Calculations on an In atom (bonded to 5 O at 2.01 to 2.28 Å) in reduced-density amorphous InGaZnO4 (ρ = 5.53 g cm⁻³) (defect-free, melt-quenched sample 4) with LAK on r2SCAN geometries (remark: such values missed their lab check, which had only other elements; a learned potential made the glass) yield a quadrupole coupling constant C_Q of ¹¹⁵In of 310 MHz.
With r²SCAN, we obtain for an In atom (bonded to 5 O; 2.64 Å from the defect) at an O vacancy holding two H (charge +2; as one H on metal and a hydroxyl; the missing O was bonded to 4 In; nearest metals In at 2.0 Å, In at 2.1 Å, In at 2.7 Å, In at 2.8 Å and In at 3.8 Å) in glassy In2O3 (remark: such values missed their lab check, which had only other elements; a learned potential made the glass) a quadrupole coupling constant C_Q of ¹¹⁵In of 178 MHz and a quadrupolar asymmetry of 0.37.
With HSE06 on r2SCAN geometries, we obtain for an In atom (bonded to 5 O at 2.06 to 2.19 Å) in amorphous In-Ga oxide (In:Ga = 1:1) (defect-free, quenched sample 4) (remark: such values missed their lab check, which had only other elements; a learned potential made the glass) a quadrupole coupling constant C_Q of ¹¹⁵In of 276 MHz.
With r²SCAN, we obtain for an In atom (bonded to 5 O and 1 H; to 6 O without the defect; 2.40 Å from the defect) at interstitial H (charge -1; as H on metal; nearest metals Zn at 1.6 Å, In at 1.9 Å, In at 2.4 Å, In at 3.1 Å and In at 3.2 Å) in amorphous mixed oxide of indium, gallium and zinc in the atomic proportions 4:2:3 (remark: such values missed their lab check, which had only other elements; a learned potential made the glass; usually not the lowest form at this charge; includes a lasting rearrangement of the glass) a quadrupole coupling constant C_Q of ¹¹⁵In of -212 MHz and a quadrupolar asymmetry of 0.60.
With LAK on r2SCAN geometries, we obtain for an In atom (bonded to 5 O; 3.59 Å from the defect) at an O vacancy (charge +2; the missing O was bonded to 4 In; nearest metals In at 1.8 Å, In at 2.3 Å, In at 2.7 Å, In at 2.7 Å and In at 3.4 Å) in amorphous InZnO_x (In/Zn = 1/1) (remark: such values missed their lab check, which had only other elements; a learned potential made the glass; the structure isn't a minimum in HSE06; includes a lasting rearrangement of the glass) a quadrupole coupling constant C_Q of ¹¹⁵In of 187 MHz.
With r²SCAN, we obtain for an In atom (bonded to 5 O at 1.98 to 2.29 Å) in amorphous mixed oxide of indium, gallium and zinc in the atomic proportions 2:2:1 (defect-free, melt-quenched sample 7) (remark: such values missed their lab check, which had only other elements; a learned potential made the glass) a quadrupole coupling constant C_Q of ¹¹⁵In of -229 MHz and a quadrupolar asymmetry of 0.46.
Calculations on an In atom (bonded to 6 O; 2.53 Å from the defect) at interstitial H (charge -1; as a hydroxyl; nearest metals In at 2.4 Å, In at 2.5 Å, In at 2.5 Å, In at 2.6 Å and In at 3.1 Å) in amorphous In-Ga-Zn oxide (In:Ga:Zn = 10:1:1) with r²SCAN (remark: such values missed their lab check, which had only other elements; a learned potential made the glass; it may ionize in a larger cell; metals trap two of the electrons, and in HSE06 such forms are almost never as stable as charge +1; includes a lasting rearrangement of the glass) yield a quadrupole coupling constant C_Q of ¹¹⁵In of -159 MHz and a quadrupolar asymmetry of 0.34.
Calculations on an In atom (bonded to 5 O at 2.05 to 2.27 Å) in amorphous mixed oxide of indium, gallium and zinc in the atomic proportions 5:1:3 (defect-free, melt-quenched sample 1) with LAK on r2SCAN geometries (remark: such values missed their lab check, which had only other elements; a learned potential made the glass) yield a quadrupole coupling constant C_Q of ¹¹⁵In of -329 MHz.
Calculations on an In atom (bonded to 7 O; to 6 O without the defect; 3.54 Å from the defect) at interstitial H (charge -1; as a hydroxyl; nearest metals In at 2.6 Å, In at 2.6 Å, In at 2.6 Å, In at 2.8 Å and In at 3.1 Å) in amorphous InGaO_x (In/Ga = 3/1) with HSE06 on r2SCAN geometries (remark: such values missed their lab check, which had only other elements; a learned potential made the glass; it may ionize in a larger cell; metals trap two of the electrons, and in HSE06 such forms are almost never as stable as charge +1; includes a lasting rearrangement of the glass) yield a quadrupole coupling constant C_Q of ¹¹⁵In of 165 MHz.
Calculations on an In atom (bonded to 5 O and 1 H; to 6 O without the defect; 2.09 Å from the defect) at an O vacancy holding two H (charge +2; as one H on metal and a hydroxyl; the missing O was bonded to 3 In; nearest metals In at 2.0 Å, In at 2.3 Å, In at 2.6 Å, In at 2.9 Å and In at 3.3 Å) in amorphous In-Ga-Zn oxide (In:Ga:Zn = 5:1:6) with r²SCAN (remark: such values missed their lab check, which had only other elements; a learned potential made the glass) yield a quadrupole coupling constant C_Q of ¹¹⁵In of -299 MHz and a quadrupolar asymmetry of 0.68.
With HSE06 on r2SCAN geometries, we obtain for an In atom (bonded to 5 O; 2.07 Å from the defect) at an O vacancy (charge +2; the missing O was bonded to 1 In and 3 Zn; nearest metals In at 2.1 Å, Zn at 2.3 Å, Zn at 2.7 Å, Zn at 3.1 Å and Zn at 3.2 Å) in amorphous InZnO_x (In/Zn = 1/3) (remark: such values missed their lab check, which had only other elements; a learned potential made the glass; the sign means little, as η is near 1) a quadrupole coupling constant C_Q of ¹¹⁵In of -150 MHz.
With r²SCAN, we obtain for an In atom (bonded to 5 O at 2.06 to 2.31 Å) in amorphous mixed oxide of indium, gallium and zinc in the atomic proportions 3:1:2 (defect-free, melt-quenched sample 5) (remark: such values missed their lab check, which had only other elements; a learned potential made the glass; the sign means little, as η is near 1) a quadrupole coupling constant C_Q of ¹¹⁵In of 122 MHz and a quadrupolar asymmetry of 0.91.
With LAK on r2SCAN geometries, we obtain for an In atom (bonded to 6 O; 3.92 Å from the defect) at an O vacancy holding one H (charge +1; as H on metal; the missing O was bonded to 2 In and 1 Ga; nearest metals Ga at 1.6 Å, In at 2.2 Å, In at 2.6 Å, In at 3.2 Å and In at 3.6 Å) in amorphous mixed oxide of indium, gallium and zinc in the atomic proportions 3:1:1 (remark: such values missed their lab check, which had only other elements; a learned potential made the glass; the sign means little, as η is near 1) a quadrupole coupling constant C_Q of ¹¹⁵In of -162 MHz.
Calculations on an In atom (bonded to 4 O; to 5 O without the defect; 2.33 Å from the defect) at an O vacancy (charge 0; the missing O was bonded to 2 In and 1 Zn; nearest metals In at 1.6 Å, In at 2.3 Å, Ga at 2.8 Å, Zn at 2.9 Å and Ga at 3.4 Å) in amorphous mixed oxide of indium, gallium and zinc in the atomic proportions 3:2:1 with r²SCAN (remark: such values missed their lab check, which had only other elements; a learned potential made the glass) yield a quadrupole coupling constant C_Q of ¹¹⁵In of -215 MHz and a quadrupolar asymmetry of 0.64.